F16 Sn6 Ti1 [C2/c]
functional: r2SCAN+rVV10
static dielectric constant ε_0: 22

H2 Sr1 [Fm-3m], temperature: 300, carriers: holes, doping: 19
functional: r2SCAN
AMSET-calculated p-type mobility at room temperature along the axis with the second-highest mobility: 1144 cm²/Vs
Fröhlich scattering fraction for holes in the impurity-free crystal at room temperature: 99 %
hole drift mobility μ computed using AMSET at a carrier density of 10¹⁹ cm⁻³ and 300 K: 168 cm²/Vs
hole conductivity σ_p from AMSET (10¹⁹ holes/cm³, 300 K): 268 S/cm
dimensionless figure of merit at room temperature, optimized over hole concentration, for an assumed phonon thermal conductivity: 0.27
hole deformation potential Ξ_h: 0.1 eV

Ga3SbP2 [Imm2]
functional: r2SCAN
electron effective mass: 0.25 m_0

Cd2Cl5(CN) [Cm]
functional: r2SCAN+rVV10 with independent particles and HSE06's gap
ε_∞ (IPA): 3.18
Abbe coefficient: 18.5
spread in the absorption edge across light polarizations: 0.65 eV
theoretical maximum solar cell efficiency for a film 500 nm thick: 0.0 %
α(589 nm): 0.00 per μm

SrTe2Cl [Cmcm]
functional: r2SCAN+rVV10
D_calc: 5.20 g/cc
formation energy ΔE_cp relative to the most competing phases: 71 meV per atom
cohesive energy per atom: 3.60 eV/atom
N(E_F): 0.16 per eV per atom

ordered BaHf0.5Zr0.5O3 [Fm-3m]
functional: r2SCAN
high-frequency dielectric constant ε_∞ (r2SCAN): 4.41

As1 Te1 Ti1 [Immm]
functional: r2SCAN
smallest principal value of the plasma frequency tensor: 1.25 eV
highest Drude plasma frequency along any direction: 1.98 eV
rms group velocity of electrons at the Fermi energy: 4.33 10⁵ m/s
ρλ: 86.3 10⁻¹⁶ Ω m²
ρλ figure of merit along the optimum axis: 60.3 10⁻¹⁶ Ω m²
ρ_0λ along the worst transport axis: 136.7 10⁻¹⁶ Ω m²

Ba2 P3 Pd1 [P21/c]
functional: r2SCAN+rVV10
energy width ΔE of the transparent range above the lowest plasmon resonance: 0.00 eV
width of the photon-energy interval showing hyperbolic behaviour: 0.00 eV
chroma: 1
perceptual lightness L*: 65
a*: 1
b* component in CIE L*a*b* color space: 0.00

Bi2SiO5 [Cmc21]
functional: r2SCAN
D_calc: 7.82 g/cc
formation energy ΔE_cp relative to the most competing phases: 11 meV per atom
cohesive energy per atom: 4.91 eV/atom

Th [Fm-3m]
functional: r2SCAN+rVV10
formation enthalpy: 0.0 eV/atom

Cu6 S4 Tl1 [I4/mmm]
functional: r2SCAN, from the optical spectrum
plasma frequency ω_p of the free electrons: 1.87 eV

As1 Cu1 Li2 [F-43m]
functional: r2SCAN
clamped-ion dielectric permittivity ε(∞): 13.06

Fe1 Sb1 Se1 [P21/c]
functional: r2SCAN
clamped-ion dielectric permittivity ε(∞): 23.68
min. optical phonon freq.: 98 cm-1
highest Γ-point phonon frequency including LO–TO splitting: 348 cm-1
largest principal refractive index: 4.92
average Born effective charge of Sb: 3.58 e

Nb1 Se2 Te6 W3 [Pmm2]
functional: r2SCAN+rVV10
formation enthalpy: -0.3 eV/atom

Li3 S4 Ta1 [I-42m]
functional: r2SCAN
mean atomic volume: 22 Å3/atom

LiBiO2 [P21/m]
functional: r2SCAN+rVV10
D_calc: 7.41 g/cc
formation energy ΔE_cp relative to the most competing phases: 41 meV per atom
cohesive energy per atom: 4.06 eV/atom

Ca1 O4 Te1 [Pbcn]
functional: r2SCAN
total magnetic moment per atom: 0.0 μB per atom

Ni1 S1 [P4/nmm]
functional: r2SCAN+rVV10
D_calc: 4.66 g/cc
formation energy ΔE_cp relative to the most competing phases: 170 meV per atom
cohesive energy per atom: 4.33 eV/atom
N(E_F): 0.99 per eV per atom
measured: Ni1 S1 (phase not stated): density = 5.3 g/cm³, cohesive energy = 797 kJ/mol (heats of formation)

Ga1 O4 P1 [C2221]
functional: r2SCAN
D_calc: 3.27 g/cc
formation energy ΔE_cp relative to the most competing phases: 8 meV per atom
cohesive energy per atom: 5.24 eV/atom
measured: density = 3.26 g/cm³ (orthorhombic (pseudotetragonal), metastable modification, X-ray density)

Ca1 F4 Pb1 [Fd-3m]
functional: an optimally tuned hybrid with spin-orbit coupling
calculated band-gap energy: 7.5 eV

ordered Ba0.5Ca0.5 [Pm-3m]
functional: isotropic Eliashberg theory in PBEsol
superconducting critical temperature T_c from the isotropic Eliashberg equations: 0.1 K

Mg2 P2 Se6 [R-3]
functional: a calculation of effective masses (r2SCAN on HSE06+D3's structure, without spin-orbit coupling)
remark: or more
hole effective mass in the heaviest direction: 50 m_0

Li2 Sb1 Tl1 [Fm-3m]
functional: HSE06, of the electrons alone, at long wavelengths
optical birefringence: 0.000
refractive index: 6.440

As2 Ca1 Pd2 [I4/mmm], compare: mixture
functional: LDA against the same mixture
formation energy with respect to competing phases (LDA): 12 meV per atom